Calculated properties

With rigid-ion Morse (force field), we obtain for MgZn$_2$O$_3$ (P$\bar{3}$m1) a volume of 9.2 Å3/atom.
With r2SCAN+rVV10, we obtain for CuSe (Pmmn) a computed E$_{gap}$ of 0.00 eV.
With DFT (PBE), we obtain for Sc$_5$Al$_3$N$_8$ (Pm) (-0.8% biaxial strain in the (001) plane) a maximum distance from Al to its first-shell neighbors of 2.213 Å and a strain perpendicular to the (001) plane of 0.294 %.
With DFT (PBEsol), we obtain for zinc-blende InAs (F$\bar{4}$3m) (-3% biaxial strain in the (001) plane) (remark: doubtful: the smearing may have much effect on the result) a minimum optical phonon frequency ω$_{min}$ at the Γ point (imaginary modes negative) of 214.1 cm-1.
As measured, WRh3 (P63/mmc) has a = 5.453, c = 4.35 Å (ε', D019 Ni3Sn-type). With DFT (PBE), we obtain for WRh$_3$ (P6$_3$/mmc) a mass per unit volume of 14.25 g cm⁻³, an avg. NN distance r$_{NN}$ of 2.703 Å, a cell parameter a of 5.505 Å, a lattice parameter c of 4.375 Å and an avg. NN distance at the W site (12 neighbors) of 2.728 Å.
Calculations on Ga$_3$AlO$_6$ (Cm) (+1.5% shear strain between [100] and [010]) with DFT (PBEsol) (remark: doubtful: the differences between the cells may be largely numerical noise or rounding) yield a hole effective mass (harmonic mean over directions) of 3.211 m_e.
Calculations on Y6ScAlN8 (C2/m) (+0.5% biaxial strain in the (001) plane) with DFT (PBEsol) yield an energy difference ΔE with respect to the unstrained lattice of 0.728 meV atom⁻¹ and a mean biaxial stress (tension positive) of 1.881 GPa.
With PET-OMat-S (machine-learned potential), we obtain for Ti3VSi4 (Pmmm) (+2.4% uniaxial strain along [100]) an energy difference ΔE with respect to the unstrained lattice of 3.627 meV atom⁻¹ and a uniaxial stress (tension positive) of 3.171 GPa.
With DFT (PBEsol), we obtain for NaLiCl$_2$ (P4/mmm) a low-frequency dielectric constant of 57.0.
With DFT (PBEsol), we obtain for CuIn$_2$Te$_4$ (I$\bar{4}$) an E$_{form}$ of -0.19 eV/atom.
In the lab, unstrained As2S3 (phase not stated) shows a smallest direct gap of 2.8 eV (single crystal, absorption). Calculations on As$_2$S$_3$ (C2/m) (on the lattice of As2Se3) with HSE06@PBE yield a computed E$_g$^dir of 1.398 eV.
Calculations on GdAu$_2$ (P6/mmm) (at 3 GPa) with rSCAN yield a D(E) averaged from about 0.2 eV below to about 0.2 eV above E$_F$ of 0.624 states/eV per atom, an electron spin polarization in an energy window around E$_F$ of -7.27 % and a largest local spin magnetic moment μ$_{spin}$ of 6.889 μ_B.
With DFT (PBEsol), we obtain for NaSb (P4/mmm) (on the lattice of NaPb) (remark: without LO-TO splitting) a highest-frequency Γ mode without LO–TO splitting of 151 cm-1.
Calculations on CuPt-ordered Ga2AsSb (R3m) (+2.4% biaxial strain in the (11-20) plane, other dimensions held) with DFT (PBEsol) yield an avg. NN distance r$_{NN}$ of 2.541 Å, a minimum distance from Sb to its nearest neighbors of 2.624 Å and a maximum distance from Sb to its first-shell neighbors of 2.705 Å.
With DFT (PBE), we obtain for TlPbI$_3$ (Pm$\bar{3}$m) a bulk modulus of 15 GPa.
Calculations on Zr$_2$Ta$_3$N$_5$ (I4/mmm) with DFT (PBEsol) yield a D(E) averaged from about 0.2 eV below to about 0.2 eV above E$_F$ of 0.357 states/eV per atom.